Computed values

t-BaTiO$_3$(001) (space group P4mm) between TiN(001) electrodes in short circuit, 17 cation planes thick, ending in BaO, rock-salt TiN strained to fit the film, abrupt single-domain model by TASK on r2SCAN+rVV10 geometries (remark: the same calculation in r2SCAN+rVV10 missed its lab check; the electrode is strained by up to 6.1%; carriers spilled into the film in r2SCAN+rVV10, so barriers and fields reflect a pinned band edge, not the interface; includes any change in the interface's bonding) => change in the electron barrier on polarization switching (pointing away from the electrode minus toward it) -0.48 eV
amorphous In-Zn oxide (In:Zn = 1:3), O atom (bonded to 1 In and 3 Zn at 1.95 to 2.14 Å), defect-free, quenched sample 4 by LAK on r2SCAN geometries (remark: such values missed their lab check; a learned potential made the glass) => quadrupole coupling C_Q of ¹⁷O 2.99 MHz